Calculated properties

PBEsol run on MgNi2Al (P4/mmm) finished: elastic tensor component C13 = 109.7 GPa, elastic tensor component C33 = 136.6 GPa, elastic tensor component C44 = 99.13 GPa, Voigt-Reuss-Hill Poisson ratio ν_VRH = 0.308, aggregate compressional wave velocity VP = 5.926 km/s, speed of sound (shear waves, polycrystal) = 3.119 km/s
PBEsol run on MgPbSSe (P-6m2) finished: elastic tensor component C13 = 40.95 GPa, elastic tensor component C33 = 135.4 GPa, elastic tensor component C44 = 27.15 GPa, Voigt-Reuss-Hill Poisson ratio ν_VRH = 0.312, aggregate compressional wave velocity VP = 3.952 km/s, speed of sound (shear waves, polycrystal) = 2.064 km/s
PBEsol run on TiTaCo2 (P4/mmm) finished: elastic tensor component C13 = 168.2 GPa, elastic tensor component C33 = 338.3 GPa, elastic tensor component C44 = 85.92 GPa, Voigt-Reuss-Hill Poisson ratio ν_VRH = 0.341, aggregate compressional wave velocity VP = 5.473 km/s, speed of sound (shear waves, polycrystal) = 2.686 km/s
PBEsol run on Rh3Ni4 (I4/mmm) finished: elastic tensor component C13 = 197.4 GPa, elastic tensor component C33 = 291.3 GPa, elastic tensor component C44 = 166.2 GPa, largest on-site spin moment = 0.684 μ_B, Voigt-Reuss-Hill Poisson ratio ν_VRH = 0.292, aggregate compressional wave velocity VP = 6.063 km/s